Task: estimate the hybrid DFT (HSE06) result for the point defect Na_W in tungsten digermanide (I4/mmm) (1 out of 9).
Answer: electronic DOS in a window of about ±0.4 eV centered on the Fermi energy 0.166 states/eV per atom